Simulation summary

Task: estimate the ωB97X-D3(BJ) result for the encounter complex in the gas-phase protolytic reaction of RhF$_6$ with CH$_3$CH$_2$OH yielding Rh(CH$_3$CH$_2$O)F$_5$ and HF (quartet).
Answer: entropy minus the summed entropies of the isolated reactants, all at 1 bar and 298 K -125.6 J/(mol K), Hirshfeld fragment charge (first reactant) -0.46 e and fragment spin population of reactant 1 2.00

Task: estimate the ωB97X-D3(BJ) result for the product complex for the gas-phase ligand-exchange reaction GaF$_3$ + GeH$_4$ → GaHF$_2$ + GeH$_3$F (singlet).
Answer: entropy minus the summed entropies of the isolated reactants, all at 1 bar and 298 K -120.8 J/(mol K) and Hirshfeld fragment charge (first reactant) -0.27 e

Q: What does ωB97X-D3(BJ) give for the pre-reactive complex in the gas-phase reaction of Al(CH$_3$)$_2$Cl with (CH$_3$)$_3$CNH$_2$ forming Al((CH$_3$)$_3$CNH)(CH$_3$)Cl and CH$_4$ (singlet)?
A: The entropy minus the summed entropies of the isolated reactants, all at 1 bar and 298 K is -184.1 J/(mol K) and the Hirshfeld fragment charge (first reactant) is -0.35 e.

Q: What does ωB97X-D3(BJ) give for the reactant complex of the gas-phase abstraction MoH2(EtCp)2 + CH3 → MoH2(cyclo[C(CH2CH2)CHCHCHCH])(EtCp) + CH4 (doublet)?
A: The entropy minus the summed entropies of the isolated reactants, all at 1 bar and 298 K is -101.3 J/(mol K), the Hirshfeld fragment charge (first reactant) is 0.00 e and the fragment spin population of reactant 1 is 0.04.